With DFT-HSE06, we obtain for a neutral Se vacancy (VSe) (site 1 of 2) in Pb$_{3}$SSe$_{2}$ [#11] (vs. pure elements, 24 atoms/cell) (remark: doubtful: it includes the strain energy of another functional's geometry) a ΔE$_{f}$ of 2.45 eV.